First-principles data

Formula & Space group & Case & Method & Remark & Result \\
\hline
MgMn$_2$O$_8$P$_2$ & P$\bar{1}$, No. 2 & - & r2SCAN+U & - & net spin moment 0.00 μ_B/atom \\
FeRu$_2$Si & Fm$\bar{3}$m, No. 225 & - & r2SCAN+rVV10 & - & calculated density 9.45 g cm⁻³; formation energy ΔE$_{cp}$ relative to the most competing phases -72 meV atom⁻¹; crystal binding energy relative to isolated atoms 6.24 eV/atom; density of states at the Fermi energy 0.51 per eV per atom \\
(01$\bar{1}$2)-oriented CdHSbSr surface & P3m1, No. 156 & - & r2SCAN+rVV10 & - & surface energy σ 0.70 J/m2 \\
Co$_2$InNi$_2$ScSn$_2$ & P$\bar{4}$m2, No. 115 & - & r2SCAN meta-GGA & - & shear modulus 47 GPa; elastic modulus 126 GPa \\
CuPt$_2$S$_4$ & I4$_1$/amd, No. 141 & - & HSE06 hybrid DFT & - & heat of formation -0.37 eV/atom \\
CsTaN2 & I-42d & (112) surface & r2SCAN meta-GGA & may be polar & surface energy σ 1.57 J/m2 \\
IrSc$_6$Te$_2$ & P$\bar{6}$2m, No. 189 & - & r2SCAN meta-GGA & - & elongation of the Wulff shape 1.7; ECS flatness 1; area fraction of the dominant facet family in the Wulff shape 66 %; area-weighted mean surface energy from the Wulff construction 0.86 J/m2; energy of formation of a 5 nm nanocrystal -0.754 eV/atom; sphericity of the Wulff shape 0.90 \\
Ba7Mn6O19 & C2/m & - & HSE06 hybrid DFT & - & theoretical E$_g$ 3.59 eV \\
(111)-oriented Ge$_4$InSn$_2$Te$_8$ surface & P$\bar{1}$, No. 2 & - & learned potential, on a structure that it relaxed and DFT didn't & - & MLIP adsorption energy of OH at the MLIP-relaxed geometry, without DFT relaxation -0.21 eV \\
AlCoFe$_6$ & R3m, No. 160 & - & r2SCAN meta-GGA & - & atomic volume 11.8 Å3/atom \\
La$_{31}$Sb & Pm$\bar{3}$m, No. 221 & - & r2SCAN meta-GGA & - & heat of formation -0.07 eV/atom \\
γ-In2Se3 & P61 & - & HSE06 hybrid DFT & - & N$_v$*K* for holes (HSE06) 0.7; hole mass m$_h$ along the lowest-mass direction with the HSE06 hybrid functional 1.76 m₀; largest eigenvalue of the HSE06 hole effective mass tensor 1.93 m₀; minimum vertical separation between the two highest valence bands near the VBM (HSE06) 0.02 eV; assured HSE06 complexity factor for holes 0.7; assured hole density-of-states effective mass (HSE06) 1.40 m₀ \\